Q: What does a search for surface states (r²SCAN) give for Mg₂Ge₂As₃P [C2, no. 5]?
A: The computed energy depth to which empty surface states extend into the bandgap is 0.57 eV, the computed extent of occupied surface states into the band gap is 0.00 eV and the computed portion of the bandgap spanned by surface states is 0.57 eV.